Calculated properties

HSE06//r2SCAN+rVV10 run on pristine AlN(101̄0) after adsorption of 4.3 HF/nm², reaction HF(g) → HF(surface, split or whole), cell area 0.93 nm² (remark: not checked against measurements) finished: mean energy change of the reaction on going from zero to this coverage = -3.58 eV, mean energy of reaction for raising the coverage from 3.2 per nm² to this value = -3.68 eV
RPBE//r2SCAN+rVV10 run on H-adsorbed Al(110) (θ = 26.7 H/nm², initially adsorbate-free surface), reaction H(g) → H(surface), cell area 0.90 nm² (remark: r2SCAN+rVV10 missed its lab check; a rebuilt layer, which a real surface needn't reach) finished: mean energy change of the reaction on going from zero to this coverage = -2.19 eV
r2SCAN+rVV10 run on partially I-substituted Si(111):H (one H per top Si atom, 2.6 H nm⁻² exchanged for I), reaction H(surface) + 1/2 I2(g) → I(surface) + 1/2 H2(g), cell area 1.15 nm² (remark: this method missed its lab check on metals) finished: mean energy change of the reaction on going from zero to this coverage = -1.05 eV
HSE06//r2SCAN+rVV10 run on α-quartz SiO2(0001) with 9.7 geminal silanols per nm², after replacing 6.3 OH per nm² by Cl, reaction OH(surface) + HCl(g) → Cl(surface) + H2O(g), 1.44 nm² cell (remark: not checked against measurements) finished: mean energy change of the reaction on going from zero to this coverage = 0.48 eV, mean energy of reaction for raising the coverage from 3.5 per nm² to this value = 0.48 eV
rev-vdW-DF2//r2SCAN+rVV10 run on TiN(100) slab, initially bare, with F surface coverage of 8.4 atoms per square nanometre, reaction 1/2 F2(g) → F(surface), cell area 0.71 nm² (remark: not checked against measurements) finished: mean energy change of the reaction on going from zero to this coverage = -4.06 eV, mean energy of reaction for raising the coverage from 5.6 per nm² to this value = -3.78 eV
RPA@PBEsol//r2SCAN+rVV10 run on InP(110) slab, initially bare, with H surface coverage of 12.2 atoms per square nanometre, reaction 1/2 H2(g) → H(surface), cell area 1.47 nm² (remark: r2SCAN+rVV10 missed its lab check on metals; a rebuilt layer, which a real surface needn't reach) finished: mean energy change of the reaction on going from zero to this coverage = 0.04 eV
rev-vdW-DF2//r2SCAN+rVV10 run on Si₀.₅Ge₀.₅(100)-(2×1), with one H on each dimer atom, after replacing 4.9 H per nm² by I, reaction H(surface) + HI(g) → I(surface) + H2(g), cell area 1.23 nm² (remark: r2SCAN+rVV10 missed its lab check on metals; one random arrangement of the alloy) finished: mean energy change of the reaction on going from zero to this coverage = -0.94 eV, mean energy of reaction for raising the coverage from 3.3 per nm² to this value = -0.79 eV
HSE06//r2SCAN+rVV10 run on rearranged fluorinated wurtzite ZnO(101̄0) with surface F, after HF adsorption to a coverage of 1.5 nm⁻², reaction HF(g) → HF(surface, split or whole), cell area 1.34 nm² (remark: not checked against measurements; a rebuilt layer, which a real surface needn't reach) finished: mean energy change of the reaction on going from zero to this coverage = -1.12 eV, mean energy of reaction for raising the coverage from 0.7 per nm² to this value = -1.13 eV
r2SCAN+rVV10 run on O-adsorbed Ru(101̄0) (θ = 8.7 O/nm², initially adsorbate-free surface), reaction 1/2 O2(g) → O(surface), cell area 0.92 nm² (remark: this method missed its lab check; r2SCAN+rVV10's magnetism here may be an artefact) finished: mean energy change of the reaction on going from zero to this coverage = -2.81 eV, mean energy of reaction for raising the coverage from 6.5 per nm² to this value = -2.66 eV
HSE06//r2SCAN+rVV10 run on reconstructed clean β-Ga₂O₃(010) surface after replacement of 10.2 O atoms per nm² with 2 F each, reaction O(surface) + 2 HF(g) → 2 F(surface) + H2O(g), cell area 1.37 nm² (remark: not checked against measurements; a rebuilt layer, which a real surface needn't reach) finished: mean energy change of the reaction on going from zero to this coverage = -1.43 eV, mean energy of reaction for raising the coverage from 7.3 per nm² to this value = -0.77 eV
r2SCAN+rVV10 run on initially bare Ge(100), with buckled dimers (p(2×2)), after adsorbing 4.7 Br per nm², reaction HBr(g) → Br(surface) + 1/2 H2(g), 1.28 nm² cell (remark: this method missed its lab check on metals) finished: mean energy change of the reaction on going from zero to this coverage = -1.44 eV
RPA@PBEsol//r2SCAN+rVV10 run on initially bare monoclinic ZrO₂ (1̄11) surface at a HBr coverage of 10.5 nm⁻², reaction HBr(g) → HBr(surface, split or whole), cell area 1.33 nm² (remark: not checked against measurements; a rebuilt layer, which a real surface needn't reach) finished: mean energy change of the reaction on going from zero to this coverage = -0.79 eV